compound & space group & system & theory & volume per atom [Å^3/atom] \\
\hline
HfTi2N2 & Immm & at p = 2.5 GPa & PET-OMat-S (machine-learned potential) & 12.3 \\